compound & space group & system & functional & remark & result \\
\hline
Ba2SmNbO6 & No. 225 & n-type conduction & HSE06 hybrid DFT & - & S at carrier concentration 1e+18 cm⁻³ and T = 600 K -726 μV/K; S at carrier concentration 1e+19 cm⁻³ and T = 600 K -528 μV/K; S at carrier concentration 1e+20 cm⁻³ and T = 600 K -330 μV/K; S at carrier concentration 1e+21 cm⁻³ and T = 600 K -136 μV/K \\
Ba4PdP2 & No. 122 & - & r2SCAN+rVV10 and r2SCAN & - & frequency of the most intense IR-active phonon 140 cm^-1; integrated intensity of the strongest infrared absorption band 1494 km/mol; ΣI_IR 3999 km/mol; max. polar LO freq. 252 cm^-1 \\
Ge3Si13 & P1 & - & r2SCAN meta-GGA & - & ε(0) 12 \\
PbFe2(AsO4)2(OH)2 & No. 12 & 300 K & r2SCAN+U & - & lattice thermal conductivity along the a axis 2.1 W/m·K; phonon thermal conductivity along b 2.3 W/m·K; LTC along the c-axis 1.8 W/m·K \\
Sr2Zn2Sb2O & No. 194 & - & r2SCAN meta-GGA & - & averaged Sr self-IFC 67 N/m; averaged Zn self-IFC 100 N/m; averaged Sb self-IFC 109 N/m; averaged O self-IFC 107 N/m \\
AsP2O7 & No. 1 & - & r2SCAN meta-GGA & - & refractive index n for polarisation along θ = 68° from z, φ = 106° from x 1.687; refractive index n for polarisation along θ = 41° from z, φ = −137° from x 1.742; refractive index n for polarisation along θ = 57° from z, φ = 1° from x 1.760 \\
Ba3SnTeS4 & No. 63 & - & r2SCAN+rVV10 & - & Sn–S nearest-neighbor distance 2.35 angstrom; Ba–S nearest-neighbor distance 3.06 angstrom; Ba–Te nearest-neighbor distance 3.47 angstrom \\
CaYBiSe4 & P2/m & - & r2SCAN+rVV10 & - & vibrational free energy at 50 K 23 meV/atom; vibrational free energy at 100 K 17 meV/atom; vibrational free energy at 200 K -7 meV/atom; vibrational free energy at 298 K -43 meV/atom; vibrational free energy at 600 K -197 meV/atom; vibrational free energy at 1000 K -460 meV/atom \\
Sn2TeS6 & No. 162 & - & r2SCAN with spin–orbit coupling & The undoped crystal's own electrons and holes change the coefficient by 10 μV/K or more up to 10¹⁸ per cm³ at 900 K, and the second set's often at heavier doping and lower temperature too. Those values hang on the gap, and on giving electrons and holes the same relaxation time. r2SCAN usually makes a gap too narrow. HSE06 gives these bands a gap of 1.36 eV & 600 K conductivity-to-relaxation-time ratio (undoped) 0.00079 ×10¹⁸ per Ω m s; 900 K conductivity-to-relaxation-time ratio (undoped) 0.034 ×10¹⁸ per Ω m s \\
Ta2Te3 & No. 12 & 300 K & r2SCAN+rVV10 & metallic, and in good metals electrons carry most of the heat; the lattice part leaves out scattering by electrons, so may be too high & electronic thermal conductivity at 300 K from the Wiedemann–Franz law (r2SCAN) 3.4 W/m·K; lattice thermal conductivity along the a axis 0.90 W/m·K; phonon thermal conductivity along b 8.1 W/m·K; LTC along the c-axis 4.0 W/m·K \\
witherite (BaCO3) & No. 62 & - & r2SCAN meta-GGA & - & relative change in cell parameter a (%) for a relative volume change of 1% 0.72; axial strain εb (%) at a volume strain of 1% 0.14; percent expansion of the c axis for 1% volume expansion 0.14 \\
W3MoSe8 & P-6m2 & electrons & HSE06 with spin–orbit coupling & - & S at carrier concentration 1e+18 cm⁻³ and T = 900 K -698 μV/K; S at carrier concentration 1e+19 cm⁻³ and T = 900 K -504 μV/K; S at carrier concentration 1e+20 cm⁻³ and T = 900 K -309 μV/K; S at carrier concentration 1e+21 cm⁻³ and T = 900 K -136 μV/K \\
KLi3PbO4 & No. 2 & n-type conduction & r2SCAN with spin–orbit coupling & - & S at carrier concentration 1e+18 cm⁻³ and T = 900 K -560 μV/K; S at carrier concentration 1e+19 cm⁻³ and T = 900 K -363 μV/K; S at carrier concentration 1e+20 cm⁻³ and T = 900 K -179 μV/K; S at carrier concentration 1e+21 cm⁻³ and T = 900 K -52 μV/K \\
ZnSO4·H2O & No. 15 & holes & r2SCAN with spin–orbit coupling & - & maximum S²σ/τ at 300 K 8.8 ×10¹⁰ W/(m K² s); maximum S²σ/τ at 600 K 17 ×10¹⁰ W/(m K² s); maximum S²σ/τ at 900 K 20 ×10¹⁰ W/(m K² s) \\
BaSm2S4 & Pnma & - & r2SCAN+rVV10 & - & first moment of the normalized barium partial phonon density of states 91 cm^-1; first moment of the normalized samarium partial phonon density of states 109 cm^-1; first moment of the normalized sulfur partial phonon density of states 218 cm^-1 \\
NaBrO2·3H2O & No. 2 & holes & r2SCAN with spin–orbit coupling & The holes are so heavy that they may hop rather than move in bands, which the calculation assumes & S at carrier concentration 1e+18 cm⁻³ and T = 300 K 683 μV/K; S at carrier concentration 1e+19 cm⁻³ and T = 300 K 485 μV/K; S at carrier concentration 1e+20 cm⁻³ and T = 300 K 289 μV/K; S at carrier concentration 1e+21 cm⁻³ and T = 300 K 104 μV/K \\
SrTeS3 & No. 33 & - & r2SCAN+rVV10 and r2SCAN & signs depend on the cell's orientation & piezoelectric matrix element d15 (strain-charge form) -13.7 pC/N; piezoelectric matrix element d24 (strain-charge form) -37.0 pC/N; piezoelectric matrix element d31 (strain-charge form) 6.5 pC/N; piezoelectric matrix element d32 (strain-charge form) -0.8 pC/N; piezoelectric matrix element d33 (strain-charge form) -11.5 pC/N \\
SrCaMgSbP & Cmc21 & - & r2SCAN+rVV10 & - & root mean square displacement (RMSD) of Sr along the crystallographic a axis at 298 K 0.098 angstrom; √⟨u_b²⟩ of Sr at 298 K 0.105 angstrom; rms thermal displacement of Sr atoms parallel to c at 298 K 0.124 angstrom; root mean square displacement (RMSD) of Ca along the crystallographic a axis at 298 K 0.096 angstrom; √⟨u_b²⟩ of Ca at 298 K 0.118 angstrom; rms thermal displacement of Ca atoms parallel to c at 298 K 0.096 angstrom \\
Mn2CoGe & Imm2 & at 300 K & r2SCAN meta-GGA & - & third-order force as a percentage of the second-order force for classical thermal displacements 16; four-phonon scattering as a percentage of all scattering of heat-carrying phonons 6; percentage of lattice thermal conductivity from wave-like tunnelling 4 \\
Ni2TaGa & No. 225 & - & r2SCAN meta-GGA & - & centre wavenumber of the strongest Raman band 143 cm^-1 \\
Sr3ZnO4 & No. 65 & - & r2SCAN meta-GGA & has imaginary modes; without LO-TO splitting & highest-frequency Γ mode without LO–TO splitting 497 cm^-1 \\
PtSe4 & P21/c & electrons & HSE06 with spin–orbit coupling & - & S at carrier concentration 1e+18 cm⁻³ and T = 900 K -13 μV/K; S at carrier concentration 1e+19 cm⁻³ and T = 900 K -15 μV/K; S at carrier concentration 1e+20 cm⁻³ and T = 900 K -38 μV/K; S at carrier concentration 1e+21 cm⁻³ and T = 900 K -87 μV/K \\
Sb2AsSe2 & No. 12 & holes & r2SCAN with spin–orbit coupling & The undoped crystal's own electrons and holes change the coefficient by 10 μV/K or more up to 10¹⁹ per cm³ at 300 K, up to 10¹⁹ at 600 K and up to 10²⁰ at 900 K, and the second set's often at heavier doping and lower temperature too. Those values, of which some even have their sign reversed, hang on the gap, and on giving electrons and holes the same relaxation time. r2SCAN usually makes a gap too narrow. HSE06 gives these bands a gap of 0.29 eV & (S²σ/τ)_max at T = 300 K subject to abs(S) ≥ 100 μV/K 3.1 ×10¹⁰ W/(m K² s); (S²σ/τ)_max at T = 600 K subject to abs(S) ≥ 100 μV/K 17 ×10¹⁰ W/(m K² s) \\
AgAlGe2O6 & No. 15 & - & r2SCAN meta-GGA & - & root mean square displacement (RMSD) of Ge along the crystallographic a axis at 298 K 0.084 angstrom; √⟨u_b²⟩ of Ge at 298 K 0.093 angstrom; rms thermal displacement of Ge atoms parallel to c at 298 K 0.084 angstrom; root mean square displacement (RMSD) of O along the crystallographic a axis at 298 K 0.115 angstrom; √⟨u_b²⟩ of O at 298 K 0.122 angstrom; rms thermal displacement of O atoms parallel to c at 298 K 0.113 angstrom \\